Calculated properties

Formula, Space group, Method, Remark, Result
cubic SrPt6As2, No. 205, "r²SCAN, for the best-conducting or the mean polarisation", above a zero of ε1 at 0.82 eV that is too damped to count, first plasmon energy E_p (best-conducting or mean polarisation) 23.49 eV
Cu2Al2Te3Se, C2, r²SCAN+rVV10, -, incompressibility 62 GPa
ottemannite Sn2S3, No. 62, r²SCAN+rVV10, -, "largest eigenvalue of κ_lat (r2SCAN, phonon BTE, T = 300 K) 4.51 W/mK"
monoclinic Cu2ZnSnTe2Se2, No. 5, r2SCAN, -, V/N 26 Å³/atom